second intermediate of V-O bond cleavage by H2O2 (O-O bond intact) in water, computed on the VO(OH)2-OVO(OH)2 cluster model of V2O5, 3 further explicit waters, etchant at 1 mol/L, a path on which the metal first binds the new group; at this point: with the bond whole and a new group other than water on the metal
functional: ωB97M-V/SMD//B3LYP-D4
V-O Wiberg bond order (bond to the leaving group): 0.98